Within B3LYP-D4/C-PCM with no outer waters, [Ru(C3H2O4)2(OH)(H2O)]2- in aqueous media (octahedral, doublet, ligand bound by 4 carboxyl O; ligand, in any protonation state: malonate) is found to have a shortest bond length from Ru to the ligand's carboxyl O of 2.033 Å, a longest bond length from Ru to the ligand's carboxyl O of 2.074 Å, a bond length from Ru to hydroxide of 1.961 Å and a bond length from Ru to water of 2.151 Å.